DFT results

When Se replacing S (SeS) (3-fold site) in AgAuS<sub>2</sub> (space group P2<sub>1</sub>/c) (12.5% Se substitution) is calculated with GW (G0W0 from r2SCAN) (remark: doubtful: the k-points may have missed a band edge, or a crossing of bands), the computed widest gap near the Fermi level is 1.221 eV and the computed gap between filled and empty levels is 1.221 eV.